DFT-PBEsol run on Sc4NiIn3 (P4/mmm, No. 123), neutral Sc vacancy (13-fold site), 32-atom cell, from the pure elements (remark: doubtful) finished: formation energy E_f = 2.05 eV
PET-OMAD-S (machine-learned potential) run on BaMg2Ag4Zn (R-3m), neutral Ag vacancy (4-fold site), 32-atom cell, from the pure elements finished: formation energy E_f = 0.30 eV
SevenNet-l3i5 (machine-learned potential) run on NbMnCoGa (F-43m, No. 216), neutral Ga vacancy, 32-atom cell, from the pure elements finished: formation energy E_f = 2.30 eV
DFT-HSE06 run on RbBeCl3 (C2/m), neutral H interstitial, 30-atom cell, from the pure elements finished: formation energy E_f = 2.50 eV
PET-OMat-S (machine-learned potential) run on B6P3AsSb2 (Cm, No. 8), neutral antisite P on the B sublattice (next to 4 P), 36-atom cell, from the pure elements finished: formation energy E_f = 1.87 eV
DFT-PBEsol run on Sr2PtAl (R3m, No. 160), neutral Al vacancy, 28-atom cell, from the pure elements finished: formation energy E_f = 1.10 eV
DFT-HSE06 run on ordered Ba0.5Sr0.5Te (P4/mmm, No. 123), neutral antisite Sr on the Ba sublattice, 32-atom cell, from the pure elements (remark: doubtful: it includes the strain energy of another functional's geometry) finished: formation energy E_f = 0.15 eV
DFT-PBEsol run on SrZn3Sb3 (R-3, No. 148), neutral Sr vacancy, 28-atom cell, from the pure elements finished: formation energy E_f = 3.45 eV